Task: estimate the GW (G₀W₀@r²SCAN) result for a Na substitutional on Ba (Na_Ba) (site 2 of 2) in BaTiO3 (C222_1) (sublattice concentration 1/6).
Answer: theoretical gap between filled and empty levels 1.757 eV

Q: What does BLYP+D3(BJ) give for a neutral Zn vacancy (V_Zn) (next to 4 Te) in CdZn2STe2 (P3m1) (pure-element reservoirs, 24-atom supercell) (remark: doubtful: it includes the strain energy of another functional's geometry)?
A: The formation energy is 1.92 eV.

Task: estimate the PBEsol result for La2Cu3AuAs4 (P-4m2).
Answer: lattice constant a 4.382 Å and lattice constant c 9.706 Å

Task: estimate the PBEsol+DMFT result for Ta substituting for Mo in A15 Mo3Sn (Pm-3n) (1 in 24).
Answer: largest lasting moment of a d shell in the paramagnet 0.103 μB and largest instantaneous moment of a d shell 1.772 μB